Calculated properties

| formula | symmetry | case | method | remark | result |
|---|---|---|---|---|---|
| Mg diffusion along the (11-21)[1-100] symmetric tilt grain boundary in hcp Ru | - | - | PBEsol | the same calculation in r2SCAN missed its lab check | relative stability of substitutional Mg (energy above the lowest-energy Mg state there) 0.00 eV; relative energy of the substitutional Mg–vacancy pair on Ru sites, referenced to the most stable Mg state there 1.78 eV |
| (10-10) surface of β-Si3N4 bearing 4.5 NH2 and 4.5 NH per square nanometer | - | band of the C-H stretch of CH3 bonded to N (the higher in wavenumber of 2 such; one mode per cell) at the reacting site after the step N-H* + Hf(NMe2)4 → N-Hf(NMe2)3* + HNMe2, 1.3 nm² supercell | PBEsol | the product may have lower forms | average length of the stretching bonds 1.106 Å |
| clean NiSi(010) surface (indexed in Pnma with b as the shortest axis) | - | surface Si atom (bonded to 4 Ni and Si, and to Zr of the adsorbate; 0.2 Å above the adsorbate-free surface's top heavy atom) beside intact adsorbed Zr(NEtMe)4, surface coverage 0.44 nm⁻² | r2SCAN+rVV10 | the thin slab distorts; the surface is metastable, as it has a lower form; partly dissociated, with a bond stretched by over 18% | minimum Si–Ni bond length 2.28 Å; longest Si–Ni bond 2.44 Å; length of the Si–Si bond 2.48 Å; distance from surface Si to the bonded Zr atom of the adsorbate 3.09 Å |
| TiB2 | P6/mmm | C trapped at a vacancy of Ti, C next to 3 B, host B displaced off the lattice sites, including the vacancy's formation, C taken from diamond, removed Ti referred to the pure element | RPBE on rescaled r2SCAN geometries | not checked against measurements | dissolution energy neglecting zero-point vibrations 7.40 eV |
| bare rutile SnO2(110) | - | ordered monolayer of the carboxylic acid C12H24O3 (R-COOH → RCOO* + H*, R = 11-hydroxyundecyl, H* on a surface anion) | rev-vdW-DF2 | this kind of calculation missed its lab check; sensitive to the slab's thickness; at one density or more, not every molecule is bonded to the surface; at one density or more, protons moved, so the layer isn't quite the equation's product | surface density that minimises the energy per adsorbed molecule (2.33, 3.11 and 4.66 compared) 2.33 molecules/nm² |
| PH3 adsorbed on Al/Ru-terminated RuAl(110) | - | - | detailed balance with unit sticking on rev-vdW-DF2 | this method missed its lab check on binding energies; some starts fell apart, so it may be short-lived | log10 of the desorption rate constant in s⁻¹ at 200 °C -2.0; log10 of the desorption rate constant in s⁻¹ at 300 °C 1.0; log10 of the desorption rate constant in s⁻¹ at 400 °C 3.1 |
| a-HfO2/a-In2O3 stack | - | In atom (bonded to 5 O at 2.11 to 2.34 Å; 2.8 Å from the defect's centre; 3.4 Å into the amorphous In2O3 from the interface) at an O vacancy with 2 N in place of 2 O beside it (charge +5; spin moment 1 μB; 0.7 Å into the amorphous In2O3 from the interface) in a stack | r2SCAN ΔSCF on HSE06 geometries | atoms' shifts narrowly missed their lab check; one small model of the interface; the mean of any spin-split line; includes a wider rearrangement of the stack; an unsure alignment; atoms move off their sites; the defect has rebonded away from its first site | change in the same atom's In 3d binding energy on introducing the defect 0.85 eV |
| rutile germanium dioxide | - | interstitial platinum diffusion, path: the lowest for long-range travel along one line, charge +2 | HSE06 | not checked against measurements | lowest principal value of the migration dipole tensor, P_saddle − ⟨P_ground⟩ with the ground state averaged over its orientations (positive when it dilates the lattice) -29.3 eV; second-largest eigenvalue of the migration dipole tensor P_sad − ⟨Pgs⟩, ground state averaged over its orientations, positive sign for dilation 7.6 eV; highest principal value of the activation elastic dipole tensor (saddle point minus orientation-averaged ground state, positive for expansion) 7.6 eV |